First-principles data

## wurtzite aluminum nitride (space group P63mc, #186), Zr_Al–Si_Al complex, charge 0, spin 1, about C1 symmetry, nucleus: Al with 4 N at 1.84 to 1.91 Å, 3.19 Å from the atom with the most spin
DD-PBE0 on HSE06 geometries results
remark: the isotropic part lacks core polarization
²⁷Al isotropic hyperfine coupling constant: 6.12 MHz
²⁷Al dipolar hyperfine coupling b (A∥ = a_iso + 2b): 0.47 MHz

## theta-Al2O3 (space group C2/m), Ga on Al's site next to a vacancy of Al, charge -2, spin 1/2, on the Al site with 4 O at a mean 1.77 Å and the Al site with 4 O at a mean 1.77 Å, about C1 symmetry, nucleus: Al with 6 O at 1.81 to 2.09 Å, part of the defect, 6.33 Å from the atom with the most spin
DD-PBE0 on HSE06 geometries results
remark: the isotropic part lacks core polarization
²⁷Al isotropic hyperfine coupling constant: -0.03 MHz
²⁷Al dipolar hyperfine coupling b (A∥ = a_iso + 2b): 0.07 MHz